Simulation summary

crystal & system & method & remark & Fermi contact term a$_{iso}$ for ⁶⁷Zn [MHz] & smallest-magnitude principal value of the ⁶⁷Zn hyperfine tensor [MHz] & intermediate-magnitude principal component of the zinc-67 hyperfine interaction [MHz] & ⁶⁷Zn hyperfine principal value (largest in magnitude) [MHz] \\
\hline
amorphous oxide of In and Zn in the atomic ratio 1:3 & Zn atom (neighbours O at 1.90, 1.91 and 1.99 Å; H at 1.70 Å; nearest metal Zn at 2.78 Å; 1.7 Å from the defect) at an O vacancy holding two H (charge +1; as two H on metals; the missing O was bonded to 2 In and 2 Zn; nearest metals Zn at 1.8 Å, Zn at 2.4 Å, In at 2.5 Å, In at 2.6 Å and Zn at 2.7 Å) & r2SCAN meta-GGA & a learned potential made the glass; the structure isn't a minimum in HSE06; the isotropic part lacks core polarization; this form is never the stable one in HSE06 & -58.3 & -47.7 & -52.1 & -75.2 \\
amorphous phase of In-Ga-Zn-O with 1:1:4 cation stoichiometry & Zn atom (neighbours O at 1.90, 1.95, 2.02 and 2.41 Å; nearest metal Zn at 2.74 Å; 3.15 Å from the defect) at an O vacancy holding one H (charge 0; as H on metal; the missing O was bonded to 4 Zn; nearest metals Zn at 1.5 Å, Zn at 2.3 Å, Zn at 2.9 Å, Zn at 3.1 Å and Zn at 3.2 Å) & HSE06 on r2SCAN geometries & not checked against measurements; a learned potential made the glass; it may ionize in a larger cell; the isotropic part lacks core polarization; this form is never the stable one in HSE06 & 37.8 & 33.7 & 37.8 & 42.0 \\
amorphous oxide of Ga and Zn in the atomic ratio 1:5 & Zn atom (neighbours O at 1.84, 1.85 and 1.93 Å; nearest metal Zn at 2.78 Å; 4.46 Å from the defect) at an O vacancy (charge +1; the missing O was bonded to 5 Zn; nearest metals Zn at 2.2 Å, Zn at 2.2 Å, Zn at 2.3 Å, Zn at 2.4 Å and Zn at 2.7 Å) & HSE06 on r2SCAN geometries & not checked against measurements; a learned potential made the glass; it may ionize in a larger cell; the isotropic part lacks core polarization; this form is never the stable one in HSE06 & 13.2 & 12.2 & 12.9 & 14.4 \\
amorphous InGaZnO4 & Zn atom (neighbours O at 1.95, 1.98 and 2.02 Å; nearest metal Ga at 2.79 Å; 3.61 Å from the defect) at an O vacancy (charge +1; the missing O was bonded to 2 Ga and 1 Zn; nearest metals Ga at 2.3 Å, Zn at 2.7 Å, Ga at 3.2 Å, Ga at 3.3 Å and Zn at 3.5 Å) & r2SCAN meta-GGA & not checked against measurements; a learned potential made the glass; the isotropic part lacks core polarization; this form is never the stable one in HSE06 & 201 & 190 & 195 & 219 \\